{"formula": "InAl2P3", "sg": "Cc", "xc": "G0W0 from r²SCAN", "computed band gap by G0W0 [eV]": 2.59}